[DD-RSH-CAM with spin-orbit coupling] GeSiAs2 in R3m, No. 160: calculated DD-RSH-CAM minimum direct gap minus fundamental gap = 1.08 eV
[DD-RSH-CAM with spin-orbit coupling] SnCd2Te3 in R3m, No. 160: calculated DD-RSH-CAM minimum direct gap minus fundamental gap = 0.17 eV
[DD-RSH-CAM with spin-orbit coupling] NbTlO2F2 in P31m, No. 157: calculated DD-RSH-CAM minimum direct gap minus fundamental gap = 0.39 eV
[DD-RSH-CAM with spin-orbit coupling] In4LaCsI8 in P1, No. 1: calculated DD-RSH-CAM minimum direct gap minus fundamental gap = 0.09 eV
[DD-RSH-CAM with spin-orbit coupling] SrZrB2O6 in R-3, No. 148: calculated DD-RSH-CAM minimum direct gap minus fundamental gap = 0.00 eV
[DD-RSH-CAM with spin-orbit coupling] NbZrPbAgO6 in R3, No. 146: calculated DD-RSH-CAM minimum direct gap minus fundamental gap = 0.23 eV
[DD-RSH-CAM] diamond cubic Si in Fd-3m, No. 227: calculated DD-RSH-CAM minimum direct gap minus fundamental gap = 2.17 eV
[DD-RSH-CAM with spin-orbit coupling] CdGeTe2 in P3m1, No. 156: calculated DD-RSH-CAM minimum direct gap minus fundamental gap = 0.31 eV